Computed values

At the r²SCAN level, Sc-doped antipolar orthorhombic Pbca HfO2 with 12.5% Sc on the cation sites and 3.12% charge-compensating O vacancies on the O sites (epitaxially strained to the (001) plane of the polar phase at 0% biaxial strain, in its own lowest-energy orientation, single Hf28Sc4O62 SQS) (remark: not checked against measurements) shows an energy relative to the polar Pca21 film of -7.6 meV per formula unit.
At the r2SCAN+rVV10 level, P42/nmc tetragonal ZrO2 containing 12.5% cerium on the metal sites (epitaxially strained to the (001) plane of the polar phase at -2% biaxial strain, in its own lowest-energy orientation, single Zr28Ce4O64 SQS) (remark: this method missed its lab check) shows an energy relative to the polar Pca21 film of -8.4 meV per formula unit.
At the LDA level, HfO2 with the monoclinic P21/c structure, Nd acceptors on 6.25% of the cation sublattice, O-site vacancies (1.56%) providing charge compensation (epitaxially strained to the (001) plane of the polar phase at -2% biaxial strain, in its own lowest-energy orientation, single Hf30Nd2O63 SQS) (remark: not checked against measurements) shows an energy relative to the polar Pca21 film of -14.5 meV per formula unit.
At the r²SCAN level, HfO2 + 12.5 at.% Ce (cation basis), orthorhombic Pbca, antipolar (epitaxially strained to the (111) plane of the polar phase at -2% biaxial strain, in its own lowest-energy orientation, single Hf28Ce4O64 SQS) (remark: not checked against measurements) shows an energy relative to the polar Pca21 film of -11.1 meV per formula unit.
According to r2SCAN+rVV10, Gd-doped antipolar orthorhombic Pbca HfO2 with 6.25% Gd on the cation sites and 1.56% charge-compensating O vacancies on the O sites (epitaxially strained to the (001) plane of the polar phase at +3% biaxial strain, in its own lowest-energy orientation, single Hf30Gd2O63 SQS) (remark: not checked against measurements) has an energy relative to the polar Pca21 film of -29.0 meV per formula unit.
At the GGA-PBEsol level, ZrO2 (monoclinic, P21/c) (film constrained in plane to the (011) net of the polar phase, biaxially strained by +2%, in its own energetically favored orientation) (remark: not checked against measurements) shows an energy relative to the polar Pca21 film of 13.9 meV per formula unit.
At the HSE06 on r2SCAN+rVV10 geometries level, HfO2 with the monoclinic P21/c structure, Mg acceptors on 6.25% of the cation sublattice, O-site vacancies (3.12%) providing charge compensation (epitaxially strained to the (111) plane of the polar phase at +2% biaxial strain, in its own lowest-energy orientation, single Hf30Mg2O62 SQS) (remark: not checked against measurements) shows an energy relative to the polar Pca21 film of 6.4 meV per formula unit.
According to r2SCAN+rVV10, Er-doped polar orthorhombic HfO2 (Pca2₁) with Er on 6.25% of cation sites and charge-compensating vacancies on 1.56% of O sites (epitaxially strained to the (001) plane of the polar phase at 0% biaxial strain, in its own lowest-energy orientation, single Hf30Er2O63 SQS) (remark: not checked against measurements) has an energy relative to the polar Pca21 film of 0.0 meV per formula unit.
According to HSE06 on r2SCAN+rVV10 geometries, Ga-doped antipolar orthorhombic Pbca ZrO2 with 6.25% Ga on the cation sites and 1.56% charge-compensating O vacancies on the O sites (epitaxially strained to the (001) plane of the polar phase at -2% biaxial strain, in its own lowest-energy orientation, single Zr30Ga2O63 SQS) (remark: not checked against measurements) has an energy relative to the polar Pca21 film of -13.8 meV per formula unit.
At the LDA level, tetragonal (P42/nmc) HfO2 with Sr on 6.25% of the cation sites and compensating vacancies on 3.12% of the O sites (clamped to the polar phase's (111) plane at +2% biaxial strain, in its own lowest orientation, one quasi-random Hf30Sr2O62 cell) (remark: the same calculation in r2SCAN+rVV10 missed its lab check; the polar phase is strongly distorted; the tetragonal cell is distorted, and is tetragonal only on average) shows an energy relative to the polar Pca21 film of -18.7 meV per formula unit.
At the GGA-PBEsol level, the polar o-phase of Hf0.5Zr0.5O2 (Pca2₁) (epitaxially strained to the (011) plane of the polar phase at +1% biaxial strain, in its own lowest-energy orientation, single Hf16Zr16O64 SQS) (remark: not checked against measurements) shows an energy relative to the polar Pca21 film of 0.0 meV per formula unit.
According to r²SCAN, monoclinic (P21/c) Hf0.5Zr0.5O2 with Er on 6.25% of the cation sites and compensating vacancies on 1.56% of the O sites (clamped to the polar phase's (001) plane at -2% biaxial strain, in its own lowest orientation, one quasi-random Hf15Zr15Er2O63 cell) (remark: not checked against measurements) has an energy relative to the polar Pca21 film of -30.9 meV per formula unit.
At the r²SCAN level, HfO2 (Pbcn, SG 60) with titanium at 6.25% of cation sites (epitaxially strained to the (001) plane of the polar phase at +1% biaxial strain, in its own lowest-energy orientation, single Hf30Ti2O64 SQS) (remark: not checked against measurements) shows an energy relative to the polar Pca21 film of 50.6 meV per formula unit.
According to r2SCAN+rVV10, monoclinic P21/c ZrO2 co-doped with La (6.25%) and Nb (6.25%) on the cation sublattice (epitaxially strained to the (001) plane of the polar phase at -2% biaxial strain, in its own lowest-energy orientation, single Zr28La2Nb2O64 SQS) (remark: not checked against measurements) has an energy relative to the polar Pca21 film of -5.1 meV per formula unit.
At the GGA-PBEsol level, tetragonal P42/nmc Hf0.5Zr0.5O2 with Ba substituting 3.12% of the cation sites and charge-compensating vacancies on 1.56% of the O sites (epitaxially strained to the (001) plane of the polar phase at -2% biaxial strain, in its own lowest-energy orientation, single Zr16Hf15BaO63 SQS) (remark: the same calculation in r2SCAN+rVV10 missed its lab check; the tetragonal cell is distorted, and is tetragonal only on average) shows an energy relative to the polar Pca21 film of 35.0 meV per formula unit.
At the HSE06 on r2SCAN+rVV10 geometries level, Sr-doped polar orthorhombic Hf0.5Zr0.5O2 (Pca2₁) with Sr on 3.12% of cation sites and charge-compensating vacancies on 1.56% of O sites (epitaxially strained to the (111) plane of the polar phase at 0% biaxial strain, in its own lowest-energy orientation, single Zr16Hf15SrO63 SQS) (remark: not checked against measurements) shows an energy relative to the polar Pca21 film of 0.0 meV per formula unit.
According to GGA-PBEsol, Ca-doped polar orthorhombic Hf0.5Zr0.5O2 (Pca2₁) with Ca on 6.25% of cation sites and charge-compensating vacancies on 3.12% of O sites (epitaxially strained to the (111) plane of the polar phase at 0% biaxial strain, in its own lowest-energy orientation, single Hf15Zr15Ca2O62 SQS) (remark: not checked against measurements) has an energy relative to the polar Pca21 film of 0.0 meV per formula unit.
According to GGA-PBEsol, monoclinic (P21/c) ZrO2 with Be on 3.12% of the cation sites and compensating vacancies on 1.56% of the O sites (clamped to the polar phase's (001) plane at -2% biaxial strain, in its own lowest orientation, one quasi-random Zr31BeO63 cell) (remark: not checked against measurements) has an energy relative to the polar Pca21 film of -58.9 meV per formula unit.
At the r²SCAN level, tetragonal P42/nmc HfO2 with Al substituting 12.5% of the cation sites and charge-compensating vacancies on 3.12% of the O sites (epitaxially strained to the (111) plane of the polar phase at -2% biaxial strain, in its own lowest-energy orientation, single Hf28Al4O62 SQS) (remark: the same calculation in r2SCAN+rVV10 missed its lab check; a more distorted form of the stress-free polar phase is lower; the tetragonal cell is distorted, and is tetragonal only on average) shows an energy relative to the polar Pca21 film of -70.8 meV per formula unit.
At the GGA-PBEsol level, tetragonal HfO2 (P42/nmc) doped with nitrogen on 3.12% of the anion sites, charge-balanced by oxygen vacancies on 1.56% of the O sites (clamping: polar-phase (111) plane at 0% biaxial strain, orientation: lowest in energy for this phase, cell: Hf32O61N2) (remark: the same calculation in r2SCAN+rVV10 missed its lab check; the tetragonal cell is distorted, and is tetragonal only on average) shows an energy relative to the polar Pca21 film of 51.2 meV per formula unit.
At the r²SCAN level, polar orthorhombic (Pca21) HfO2 with Y on 6.25% of the cation sites and compensating vacancies on 1.56% of the O sites (clamped to the polar phase's (001) plane at -1% biaxial strain, in its own lowest orientation, one quasi-random Hf30Y2O63 cell) (remark: not checked against measurements) shows an energy relative to the polar Pca21 film of 0.0 meV per formula unit.
According to GGA-PBEsol, Gd-doped polar orthorhombic ZrO2 (Pca2₁) with Gd on 12.5% of cation sites and charge-compensating vacancies on 3.12% of O sites (epitaxially strained to the (111) plane of the polar phase at +2% biaxial strain, in its own lowest-energy orientation, single Zr28Gd4O62 SQS) (remark: not checked against measurements; the polar phase is strongly distorted; a more distorted form of the stress-free polar phase is lower; the best-oriented polar phase is strongly distorted) has an energy relative to the polar Pca21 film of 0.0 meV per formula unit.
According to LDA, La-doped polar orthorhombic HfO2 (Pca2₁) with La on 12.5% of cation sites and charge-compensating vacancies on 3.12% of O sites (epitaxially strained to the (111) plane of the polar phase at 0% biaxial strain, in its own lowest-energy orientation, single Hf28La4O62 SQS) (remark: not checked against measurements) has an energy relative to the polar Pca21 film of -0.4 meV per formula unit.
According to r2SCAN+rVV10, monoclinic (P21/c) ZrO2 with Al on 12.5% of the cation sites and compensating vacancies on 3.12% of the O sites (clamped to the polar phase's (111) plane at +2% biaxial strain, in its own lowest orientation, one quasi-random Zr28Al4O62 cell) (remark: not checked against measurements; the polar phase is strongly distorted) has an energy relative to the polar Pca21 film of 15.6 meV per formula unit.
According to r2SCAN+rVV10, Hf0.5Zr0.5O2 with the monoclinic P21/c structure, Gd acceptors on 12.5% of the cation sublattice, O-site vacancies (3.12%) providing charge compensation (epitaxially strained to the (001) plane of the polar phase at +2% biaxial strain, in its own lowest-energy orientation, single Hf14Zr14Gd4O62 SQS) (remark: not checked against measurements) has an energy relative to the polar Pca21 film of -40.9 meV per formula unit.
At the LDA level, Hf0.5Zr0.5O2 with the monoclinic P21/c structure, Ba acceptors on 6.25% of the cation sublattice, O-site vacancies (3.12%) providing charge compensation (epitaxially strained to the (111) plane of the polar phase at 0% biaxial strain, in its own lowest-energy orientation, single Hf15Zr15Ba2O62 SQS) (remark: not checked against measurements) shows an energy relative to the polar Pca21 film of 77.1 meV per formula unit.
At the r2SCAN+rVV10 level, polar orthorhombic (Pca21) HfO2 with Sc on 6.25% of the cation sites and compensating vacancies on 1.56% of the O sites (clamped to the polar phase's (111) plane at +3% biaxial strain, in its own lowest orientation, one quasi-random Hf30Sc2O63 cell) (remark: not checked against measurements) shows an energy relative to the polar Pca21 film of 0.0 meV per formula unit.
At the LDA level, monoclinic HfO2, space group P21/c, with Sn substituted on 6.25% of the cation sublattice (epitaxially strained to the (001) plane of the polar phase at +2% biaxial strain, in its own lowest-energy orientation, single Hf30Sn2O64 SQS) (remark: not checked against measurements) shows an energy relative to the polar Pca21 film of -76.6 meV per formula unit.
At the r²SCAN level, tetragonal ZrO2 (P42/nmc) doped with nitrogen on 3.12% of the anion sites, charge-balanced by oxygen vacancies on 1.56% of the O sites (clamping: polar-phase (001) plane at -2% biaxial strain, orientation: lowest in energy for this phase, cell: Zr32O61N2) (remark: the same calculation in r2SCAN+rVV10 missed its lab check) shows an energy relative to the polar Pca21 film of 6.6 meV per formula unit.
At the HSE06 on r2SCAN+rVV10 geometries level, tetragonal P42/nmc ZrO2 with Lu substituting 6.25% of the cation sites and charge-compensating vacancies on 1.56% of the O sites (epitaxially strained to the (001) plane of the polar phase at 0% biaxial strain, in its own lowest-energy orientation, single Zr30Lu2O63 SQS) (remark: the same calculation in r2SCAN+rVV10 missed its lab check) shows an energy relative to the polar Pca21 film of 18.3 meV per formula unit.
According to GGA-PBEsol, Hf0.5Zr0.5O2 + 12.5 at.% Ti (cation basis), orthorhombic Pbca, antipolar (epitaxially strained to the (001) plane of the polar phase at +2% biaxial strain, in its own lowest-energy orientation, single Hf14Zr14Ti4O64 SQS) (remark: not checked against measurements) has an energy relative to the polar Pca21 film of -5.2 meV per formula unit.
At the LDA level, Pbcn-phase HfO2 with Al and Ta substituting 6.25% and 6.25% of the cations, respectively (epitaxially strained to the (001) plane of the polar phase at 0% biaxial strain, in its own lowest-energy orientation, single Hf28Al2Ta2O64 SQS) (remark: not checked against measurements) shows an energy relative to the polar Pca21 film of 103.1 meV per formula unit.